Computed values

Crystal	Case	Theory	Remark	Oxygen-17 quadrupolar coupling C_Q [MHz]
low-density a-InGaZnO4 model with ρ = 5.53 g·cm⁻³	O atom (bonded to 1 In and 3 Zn at 1.93 to 2.10 Å), non-defective cell, melt-quench realization 3	r2SCAN with semicore states	such values missed their lab check; a learned potential made the glass	1.91